## Cs2SiOSe2 (space group C2/m)
r2SCAN+rVV10 results
Vzz at the Si nucleus: 2.97 ×10²¹ V/m²
Si quadrupolar asymmetry parameter ηQ: 0.30
Vzz at the O nucleus: 6.53 ×10²¹ V/m²
O quadrupolar asymmetry parameter ηQ: 0.84
magnitude of the O quadrupole coupling constant: 4.04 MHz
highest O NQR frequency: 1.10 MHz